First-principles data

compound & symmetry & system & method & remark & result \\
\hline
vacancy of Pb paired with a vacancy of O at the head-to-tail 90° domain wall on (101) in tetragonal PbTiO3 & - & charge 0, defect at (0, 0, 0) and (-0.5, -0.5, 0) of the non-polar parent's cell, one defect per 89 Å² of wall & r2SCAN on r2SCAN+rVV10 geometries & not checked against measurements; a lower bound & overall barrier to wall passage through the defect, lower-barrier direction 0.344 eV; overall barrier to wall passage through the defect, higher-barrier direction 0.725 eV; E$_{b}$ of the pristine domain wall (same wall area) 0.047 eV \\
F-containing amorphous Al$_{2}$O$_{3}$ (restructured, HF uptake of 0.9 molecules nm⁻²) & - & reaction HF(g) → HF(surface, split or whole), 1.11 nm² slab cell & RPBE//r2SCAN+rVV10 & not checked against measurements; a rebuilt layer, which a real surface needn't reach; one patch of a glass that a learned potential made & avg. reaction energy, zero to current coverage -1.26 eV \\
hydroxylated m-HfO$_{2}$(001) with 7.6 bridging OH groups per nm² & - & reaction O-H* + O-Hf(C5H5)(NMe2)2* → (O)2Hf(C5H5)(NMe2)* + HNMe2 (later ligand exchange; following O-H* + HfCp(NMe2)3 → O-Hf(C5H5)(NMe2)2* + HNMe2; the grafted Hf is bonded to two O and one OH of the surface), in-plane supercell area 1.06 nm² & r2SCAN+rVV10 & - & zero-point energy correction to the reaction energy to the separated products -0.05 eV \\
dried a-SiO$_{2}$ slab with a free OH coverage of 1.4 nm⁻² and strained Si exposed at the surface & - & O atom (in C4H10O3P; bonded to P, and to Si of the surface) of reacted BuPO3H2 (split into C4H10O3P (on Si) and H (on O)), 0.69 nm⁻² coverage & r2SCAN ΔSCF on r2SCAN+rVV10 geometries & its lab check passed, but had no case like this; one small patch, and a learned potential made the glass; the surface is metastable, as it has a lower form; other products may be lower & E$_{B}$(O 1s) (adsorbate-free surface E$_{vac}$ = 0, calibrated to one experimental line) 538.87 eV; binding energy offset of the oxygen 1s photoemission peak from the substrate's own peak 0.70 eV; O 1s BE shift from the substrate line (initial-state part only) 0.75 eV; relaxation contribution to the O 1s chemical shift with respect to the substrate peak -0.05 eV \\
the reaction BH3* + F* → BH2* + HF* on Mo(110) precovered with 7.1 F per nm² & - & 1.12 nm² cell & optB88-vdW//rev-vdW-DF2 & the same calculation in rev-vdW-DF2 missed its lab check on clean surfaces' barriers; the layer rearranges into a higher form than its reference, and a lower one may exist; an adsorbed state may be short-lived & reverse barrier referenced to the products adsorbed separately 0.42 eV \\
OH-terminated a-InGaZnO$_{4}$, 6.9 OH/nm² & - & etch step *Zn + *OH + HI(g) → *Zn-I + H2O(g) (HI turning OH into H2O, with its I going to Zn), 1.16 nm² slab cell & rev-vdW-DF2//r2SCAN+rVV10 & not checked against measurements; no saddle was found; one patch of a glass that a learned potential made; the barrier from the intact adsorbed state is unknown; the surface is metastable, as it has a lower form & overall barrier height with desorption, max(E$_{j}$ − E$_{i}$) for state j after state i 0.07 eV \\
the reaction Al(CH3)3Br* + TiBr3* → Al(CH3)2Br* + Ti(CH3)Br3* on Al-terminated Al3Ti(110) & - & - & harmonic transition-state theory on r2SCAN+rVV10//rev-vdW-DF2 & the same calculation in rev-vdW-DF2 missed its lab check on barriers; an adsorbate has partly split; may include the slab's own magnetism; close to its periodic image, so may depend on the cell's size; the saddle is only one stage's, and another may be higher; DFT didn't follow the whole path & common logarithm of the rate constant of the back reaction in s⁻¹ per site, at 300 °C and unit coverages 6.5 \\
initially bare bixbyite Y2O3(111), after adsorbing 6.2 HF per nm² & - & 1.94 nm² cell & HSE06//r2SCAN+rVV10 & a rebuilt layer, which a real surface needn't reach & ΔV$_{vac}$ relative to the unmodified surface, referenced to the bulk-like potential in the slab interior -1.21 eV \\
zircon-type ZrSiO$_{4}$ & - & gallium dopant on a zirconium site ($\mathrm{Ga_{Zr}}$) & r2SCAN meta-GGA & - & number of singly occupied orbitals in the +1 charge state 0.0; number of singly occupied orbitals in the 0 charge state 1; number of singly occupied orbitals in the -1 charge state 0.0; number of singly occupied orbitals in the -2 charge state 1; number of singly occupied orbitals in the -3 charge state 0.0; on-site magnetic moment of Ga in the -2 charge state, integrated over the PAW sphere 0.52 μB \\
free pair of neutral beryllium and cadmium atoms & - & head-on impact, CM-frame energies, lowest electronic state obtained & scalar-relativistic ωB97M-V & not checked against measurements & apsis of the collision at 1000 eV 0.3632 Å; apsis of the collision at 3000 eV 0.2258 Å \\
c-BN & - & tantalum interstitial defect ($\mathrm{Ta_{i}}$) & HSE06 hybrid DFT & a lower state may be missing; spin-orbit coupling matters here, and is left out; less sure for a partly filled d or f shell; the host's gap may be too narrow; the guest may have taken a host atom's site; this method missed its lab check & ε(4+/3+) − E$_{v}$ 0.97 eV; E$_{c}$ − ε(4+/3+) 4.82 eV \\
wurtzite GaN & P63mc & Na on Ga's site, charge +1, spin 3/2, about C3v symmetry, nucleus: Na with 4 N at 2.22 to 2.23 Å, part of the defect, 2.23 Å from the atom with the most spin & HSE06 hybrid DFT & - & ²³Na nuclear quadrupole coupling constant -2.34 MHz; asymmetry of the EFG tensor 0.00; local spin population from Voronoi analysis 0.071 electrons; integrated s spin density inside the atomic PAW sphere -0.006 electrons; p-projected spin magnetization within the atom's PAW sphere 0.028 electrons \\
4H-SiC & - & hafnium dopant on a carbon site ($\mathrm{Hf_{C}}$), 4H, C(h) site, q = +2, Hf off-site in an interstitial-vacancy-like geometry, no phonon-carrier scattering, isotropic average & HSE06 (partly with r2SCAN force constants) + T-matrix and Boltzmann transport & the same calculation in r2SCAN missed its lab check on dopants that give free carriers; the defect's scattering is probably a little low; from a small supercell, whose images affect the defect strongly & lattice contribution to the thermal conductivity at 300 K with 1 × 10¹⁷ defects per cm³ 462 W/m-K; lattice thermal conductivity (LTC) with 1 × 10^18 defects/cm^3 at T = 300 K 406 W/m-K; 300 K lattice thermal conductivity at a defect density of 1E19 cm-3 256 W/m-K; k$_{ph}$ (300 K, defect conc. 1e20 cm⁻³) 97.3 W/m-K \\
P in place of one Si atom in the top plane of the Si-terminated MnP-type RhSi(011) surface & - & indices refer to a cell with b < a < c & RPBE on rescaled rev-vdW-DF2 geometries & the same calculation in rev-vdW-DF2 missed its lab check on pure metals & substitution energy E$_{sub}$ with PH$_{3}$ gas minus 3/2 H$_{2}$ as the P reservoir and solid Si as the Si reservoir 0.06 eV; energy of the impurity at this site relative to the same kind of site 4.2 Å deep (negative means more stable here) -0.27 eV \\
monoclinic HfO$_{2}$ of space group P21/c doped with La (12.5% of cation sites) and Ce (6.25% of cation sites), compensated by vacancies on 3.12% of O sites & - & stress-free, Hf$_{26}$La$_{4}$Ce$_{2}$O$_{62}$ SQS supercell, one configuration & DFT-LDA & - & orientationally averaged static dielectric constant, clamped cell 19.9; minimum principal static dielectric constant (clamped, constant strain) 17.2; middle principal static relative permittivity at fixed strain 20.9; largest principal low-frequency dielectric constant, clamped (fixed strain) 21.7 \\
gas-phase dissociative ionization e⁻ + AlCl3(PMe3) → AlCl2(PMe3) + Cl⁺ + 2 e⁻ & - & - & ωB97M-V//ωB97X-D3(BJ) & not checked against measurements & thermodynamic energy threshold E$_{thr}$ at 0 K 18.38 eV \\
P42/nmc-phase ZrO$_{2}$ whose cation sites are 6.25% Gd and whose O sites are 1.56% vacant, the vacancies compensating the dopant & - & +1% biaxial strain relative to the polar phase's (111) plane, lowest-energy orientation for this phase, one Zr$_{30}$Gd$_{2}$O$_{63}$ SQS cell & DFT (PBEsol) & the same calculation in r2SCAN+rVV10 missed its lab check & orientationally averaged static dielectric constant, clamped cell 52.2; strain-clamped static relative permittivity normal to the film, c axis at about 55° to the normal 33.6; minimum principal static dielectric constant (clamped, constant strain) 21.8; middle principal static relative permittivity at fixed strain 42.6; largest principal low-frequency dielectric constant, clamped (fixed strain) 92.1 \\
Fe & Im-3m, No. 229 & under (110)[1-10] shear, all other stress components relaxed & RPBE & the same calculation in PBEsol missed its lab check; functionals differ widely for this metal & ideal shear strength (first maximum of the true stress) 6.85 GPa \\
(0001) face of bare cobalt & - & ordered monolayer of the carboxylic acid C3H6O2 (R-COOH → RCOO* + ½ H2, R = ethyl), molecular coverage 3.81 nm⁻², 1 per periodic cell & rev-vdW-DF2 & not checked against measurements; uncertain by about 0.2 μB & adsorbate-induced shift in the spin moment of the FM slab -0.1 μB per molecule \\
(0001) face of beta-Si$_{3}$N$_{4}$ carrying 6.0 NH$_{2}$ sites and 6.0 NH sites per nm² & - & loss peak (mostly the twist of NH2 bonded to two Si) in the infrared difference spectrum (after less before, reacting groups only, field normal to the surface, 20 cm-1 line width) of the step N-MoCl4* + NH3 → N-MoCl3(NH2)* + HCl (earlier: MoCl5 binds at N-H and loses Cl as HCl; one surface proton had also moved), 1.5 nm² per periodic cell & r2SCAN+rVV10 & such values missed their lab check in r2SCAN+rVV10; the product may have lower forms & harmonic frequency 1137 1/cm \\
antipolar o-Hf$_{0.5}$Zr$_{0.5}$O$_{2}$ (Pbca) with Ge substituted at 6.25% of the cation sites & - & -2% biaxial strain relative to the polar phase's (111) plane, lowest-energy orientation for this phase, one Hf$_{15}$Zr$_{15}$Ge$_{2}$O$_{64}$ SQS cell & r2SCAN+rVV10 & - & average Bader charge per Ge atom 2.51 e; average Bader charge per Hf atom 2.73 e; average Bader charge per Zr atom 2.69 e; average Bader charge per O atom -1.35 e \\
a Si dangling bond (backed by two Ge and one O) near the interface of HfO2/SiO2 on Si0.75Ge0.25(001) strained to Si & - & 0.4 Å into the Si0.75Ge0.25 from interface 4, the lower (001) face of Si0.75Ge0.25 against SiO2, total charge 0, reaction: Si-H + H′2 → Si-H′ + HH′ & HSE06 hybrid DFT & one path at one site in one model; the reactants have a lower arrangement; this method missed its lab check & ΔE$_{IS}$ relative to a lone neutral passivated DB and H$_{2}$ gas 0.52 eV \\
CH$_{2}$* → CH* + H* on the Si-terminated tetragonal WSi$_{2}$(112) surface & - & - & r2SCAN+rVV10//rev-vdW-DF2 & not checked against measurements; the surface itself rearranges & ΔE of reaction with adsorbates at infinite separation -0.39 eV \\
Al(EtCp)Cl2 adsorbed on Al/Co-terminated CoAl(110) & - & - & rev-vdW-DF2 & this method missed its lab check & ΔE$_{ads}$ (negative for stable adsorption) -3.25 eV; formation energy relative to Al(s), CH$_{4}$(g), HCl(g) and H$_{2}$(g) 1.47 eV \\